Simulation summary

We ran ωB97X-D3(BJ) on gaseous ZrF(NH2)⁺ (doublet, cation of: amidofluorozirconium) and found that its distance between Zr and F is 1.849 Å, its distance between Zr and N is 1.954 Å and its θ(F–Zr–N) is 109 °.